orthorhombic Sb2Se3 (Pnma), B-for-Se substitution, at the 4c position, 5 × Sb at ⟨d⟩ = 3.00 Å; HSE06 hybrid DFT; B–Sb nearest-neighbour bond length for charge -3 2.26 Å; off-center distance of the B dopant, charge state -3 0.45 Å